Computed values

1. Mn3Li2I8 [R-3m]: r2SCAN+rVV10 shear modulus 9 GPa, Young's modulus 23 GPa
2. FeTaSi [Pnma]: r²SCAN shear modulus 114 GPa, Young's modulus 286 GPa
3. NbFeTe3 [P21/m]: r2SCAN+rVV10 shear modulus 21 GPa, Young's modulus 50 GPa
4. Mn2Cs3Br7 [I4/mmm]: r2SCAN+rVV10 shear modulus 9 GPa, Young's modulus 23 GPa
5. CdBi2O4 [P-1]: r²SCAN shear modulus 19 GPa, Young's modulus 48 GPa
6. ZnNi3B2 [C2/m]: r²SCAN shear modulus 94 GPa, Young's modulus 247 GPa
7. Zn3Ni13 [I4/mmm]: r²SCAN shear modulus 86 GPa, Young's modulus 226 GPa
8. pyrite-type SiAs2 [Pa-3]: r²SCAN shear modulus 57 GPa, Young's modulus 142 GPa
9. Mo2PrNaO8 [I-4]: r²SCAN shear modulus 35 GPa, Young's modulus 92 GPa
10. Y2PtSn [P21/m]: r²SCAN shear modulus 39 GPa, Young's modulus 102 GPa
11. Pr2Zn6Si3 [P-62m]: r²SCAN shear modulus 63 GPa, Young's modulus 153 GPa
12. WIr6Sc17O36 [P1]: r²SCAN shear modulus 62 GPa, Young's modulus 168 GPa
13. V8Y7PrO32 [I-4]: r²SCAN shear modulus 63 GPa, Young's modulus 166 GPa
14. LiTiVO4 [Imma]: r2SCAN+U shear modulus 72 GPa, Young's modulus 183 GPa
15. L12 Rh3Ta: r²SCAN shear modulus 166 GPa, Young's modulus 417 GPa
16. Co5Mn6Ge [Cmmm]: r²SCAN shear modulus 100 GPa, Young's modulus 227 GPa